DFT results

[DFT (PBEsol)] tetragonal Ti2AgCu (space group P4mm, #99), under biaxial strain of +0.75% in the (001) plane (remark: doubtful: it includes the strain energy of another functional's geometry): energy relative to the unstrained cell = 3.489 meV/atom
[MACE-MPA-0 (machine-learned potential)] monoclinic RuNi3Ge2Si2 (space group Pm, #6), (001) plane strained biaxially by -3%, remaining dimensions unchanged: energy relative to the unstrained cell = 28.99 meV/atom, mean in-plane stress, positive in tension = -12.73 GPa